Calculated properties

Task: estimate the RPBE result for an interfacial Si dangling bond (C₃ back-bonds) at nitrided SiO2 on polar 4H-SiC (0.7 Å into the 4H-SiC from interface 1, the Si face, (0001), of 4H-SiC against nitrided SiO2, total charge 0, reaction: Si-H + HCl → Si-Cl + H2) (remark: one path at one site in one model; not checked against measurements).
Answer: reactant-state energy measured from the neutral passivated site and a gas-phase HCl molecule at infinite separation 2.31 eV, energy of the activated complex (ref. charge-neutral passivated site alone and free HCl) 3.28 eV and energy of the separated products relative to the separated reactants 0.06 eV

Q: What does HSE06 give for a Si dangling bond (backed by three N) near the interface of Si3N4 on the polar faces of Al0.25Ga0.75N (1.0 Å into the amorphous Si3N4 from interface 2, the N face, (000-1), of Al0.25Ga0.75N against Si3N4, total charge 0, reaction: Si-H + HCl → Si-Cl + H2) (remark: one path at one site in one model; not checked against measurements)?
A: The reactant-state energy measured from the neutral passivated site and a gas-phase HCl molecule at infinite separation is 1.65 eV, the energy of the activated complex (ref. charge-neutral passivated site alone and free HCl) is 2.29 eV, the energy of the final state with respect to the neutral passivated site alone and a free HCl molecule is 1.52 eV and the energy of the separated products relative to the separated reactants is 0.23 eV.